Calculated properties

Compound  Space group  Case  Method  Remark  Result
Mn replacing Sc at the coincidence interface between Al3Sc(111) and Ru(0001)  -  substitution at the most open Sc site, coverage one solute per 0.87 nm², 3:13 surface-cell coincidence, twist 16.1°, Ru strained 2.7%/2.7%  DFT (r2SCAN)  not checked against measurements; an idealized interface, with no sites tried inside the Ru  energy of the segregated solute minus that of the solute on a substitutional site in bulk Al3Sc -0.16 eV
AlN:O in the held-flat layered hexagonal structure, O on 6.25% of anion sites, compensating cation vacancies on 2.08% of cation sites  -  clamped to the wurtzite phase's (0001) plane at -1% biaxial strain, Al47N45O3 cell  r²SCAN+rVV10  -  cell volume divided by the number of cation sites 18.14 Å3; c/a ratio 1.444; σ∥ (mean in-plane stress, tensile positive) -41.0 GPa
O(2×2)/Ru(0001) surface with hcp-site O at 1/4 ML coverage  -  C atom (bonded to 3 H and N; one of 8 alike) of intact adsorbed Ti(NMe2)4, adsorbed at a surface density of 0.99 × 10¹⁴ per cm²  RPBE ΔSCF on r²SCAN+rVV10 geometries  not checked against measurements  core-level C 1s binding-energy shift (relative to C bonded to 3 H and N in gaseous Ti(NMe2)4, a mean over 8 such atoms, after adding the adsorbate-free surface's work function) -0.54 eV
cubic Y2O3  Ia-3  Sc on Y's site, in its lowest form at each charge  DD-r²SCAN  not checked against measurements  minimum principal component of the elastic dipole tensor for q = 0 (positive = expansive) -8.4 eV; median of the three elastic dipole tensor eigenvalues for the defect with charge 0 (positive when the crystal tends to expand) -8.4 eV; highest principal component of the elastic dipole tensor, P_max (charge state 0, positive for expansion of the host) -6.3 eV